DFT results

CsKS (R-3m), on the lattice of CsRbS by DFT (PBEsol) => wavenumber of the lowest-lying optical phonon at the Brillouin zone centre (negative if imaginary) 44.92 cm⁻¹
S4TaTl3 (No. 217) by PET-OMat-S (machine-learned potential) => wavenumber of the lowest-lying optical phonon at the Brillouin zone centre (negative if imaginary) 16.91 cm⁻¹